self-trapped holes (a peroxide at charge +2) in amorphous Ga-Zn oxide (Ga:Zn = 5:1); HSE06 (relaxed in HSE06) (remark: a learned potential made the glass; not checked against measurements, and a related check on crystals missed); standard deviation over sites at the top of the valence band of the effective correlation energy U 0.52 eV